C10H11Cl2N3Pd (P-1) by r2SCAN+rVV10 -> mean electron effective mass 12.00 m_e